Simulation summary

[r2SCAN+rVV10] TaCl5 on the siloxane-terminated α-quartz SiO2(0001) surface, molecularly adsorbed at 0.70 per nm²: nearest nonbonded approach of adsorbate Ta to surface O = 3.38 Å, maximum change in Ta–Cl bond length upon adsorption = -0.035 Å